Calculated properties

formula  symmetry  case  theory  remark  result
M-Nb2O5  -  -2% [110] uniaxial strain  PBEsol  -  lowest Γ-point phonon frequency excluding acoustic modes (imaginary reported as negative) -114.0 cm-1
InAl3PSb3  Pmm2  -  SOGGA11  -  lowest Γ-point phonon frequency excluding acoustic modes (imaginary reported as negative) 13.47 cm-1
Ga3NiSc3Ge2  P-62m, no. 189  -  HSE06  -  lowest Γ-point phonon frequency excluding acoustic modes (imaginary reported as negative) 101.0 cm-1
IrMoSi  P-62m, no. 189  -  MACE-MPA-0 (machine-learned potential)  -  lowest Γ-point phonon frequency excluding acoustic modes (imaginary reported as negative) 77.54 cm-1
C34H42N6NiS4  P-1, no. 2  -  rVV10  doubtful: the cell isn't fully relaxed  lowest Γ-point phonon frequency excluding acoustic modes (imaginary reported as negative) 34.73 cm-1
GaAlSc5N7  R3m, no. 160  -  PET-OMat-S (machine-learned potential)  -  lowest Γ-point phonon frequency excluding acoustic modes (imaginary reported as negative) 67.30 cm-1
Al3GaP2Sb2  Amm2, no. 38  -  PET-MAD-S 1.6 (machine-learned potential)  -  lowest Γ-point phonon frequency excluding acoustic modes (imaginary reported as negative) 49.66 cm-1
MnIr4Al5  P4/mmm  -  SevenNet-0 (machine-learned potential)  -  lowest Γ-point phonon frequency excluding acoustic modes (imaginary reported as negative) 34.88 cm-1
Ba2Au4Sn2SeS5Te2  P1  -  PET-OMat-S+D3(BJ) (machine-learned potential)  -  lowest Γ-point phonon frequency excluding acoustic modes (imaginary reported as negative) 23.43 cm-1
HfAgSiAs  P4/nmm  -  MACE-MPA-0 (machine-learned potential)  -  lowest Γ-point phonon frequency excluding acoustic modes (imaginary reported as negative) -43.17 cm-1
Ti6Sn2As  P-62m  -  PET-MAD-S 1.6 (machine-learned potential)  -  lowest Γ-point phonon frequency excluding acoustic modes (imaginary reported as negative) 97.85 cm-1
Al3Co6MoTa2  P4/mmm, no. 123  -  MACE-MPA-0 (machine-learned potential)  -  lowest Γ-point phonon frequency excluding acoustic modes (imaginary reported as negative) 49.76 cm-1
Sn2Cs4Cl4IBr3  Amm2, no. 38  -  PBEsol  -  lowest Γ-point phonon frequency excluding acoustic modes (imaginary reported as negative) 18.92 cm-1
Al2Ag3Co2  C2/m, no. 12  -  EAM (force field)  doubtful: it relaxed to a cell whose proportions differ from the given one's by over 8%  lowest Γ-point phonon frequency excluding acoustic modes (imaginary reported as negative) 84.72 cm-1
Sn3SeTe2  P-3m1  -  r2SCAN  -  lowest Γ-point phonon frequency excluding acoustic modes (imaginary reported as negative) -48.32 cm-1
Zn3Hg3CdTe7  R3m, no. 160  -  Stillinger-Weber (force field)  -  lowest Γ-point phonon frequency excluding acoustic modes (imaginary reported as negative) 17.24 cm-1
PdCoTi6  I4/mmm, no. 139  -  SevenNet-l3i5 (machine-learned potential)  doubtful: it relaxed to a cell whose proportions differ from the given one's by over 8%  lowest Γ-point phonon frequency excluding acoustic modes (imaginary reported as negative) 61.18 cm-1
Bi3GaSe2Te4  Imm2, no. 44  -  PET-MAD-S 1.6 (machine-learned potential)  -  lowest Γ-point phonon frequency excluding acoustic modes (imaginary reported as negative) -58.58 cm-1
Ga4ZnAu3Sr2  P-4m2, no. 115  -  PBEsol  -  lowest Γ-point phonon frequency excluding acoustic modes (imaginary reported as negative) 22.36 cm-1
C46H44N6S2  P-1  -  r2SCAN+D3(BJ)  -  lowest Γ-point phonon frequency excluding acoustic modes (imaginary reported as negative) 35.77 cm-1
Na4KBr5  Immm, no. 71  -  PBEsol  -  lowest Γ-point phonon frequency excluding acoustic modes (imaginary reported as negative) 40.61 cm-1; direction-averaged optical dielectric constant 2.869; static refractive index n(0) averaged over directions 1.694
RuV7  Im-3m, no. 229  -  HSE06  -  lowest Γ-point phonon frequency excluding acoustic modes (imaginary reported as negative) 168.0 cm-1
SnCuPd2  P4/mmm, no. 123  at 4 GPa  HSE06  -  lowest Γ-point phonon frequency excluding acoustic modes (imaginary reported as negative) 109.7 cm-1
InRu3Ta8  P4/mmm, no. 123  -  HSE06  -  lowest Γ-point phonon frequency excluding acoustic modes (imaginary reported as negative) 43.11 cm-1